Calculated properties

Sn5Pb3O12 (space group P1) | mBEEF (remark: doubtful: it includes the strain energy of another functional's geometry) | energy of mixing from Pb2O3 and Sn2O3 in the P21/c structure 62.41 meV/atom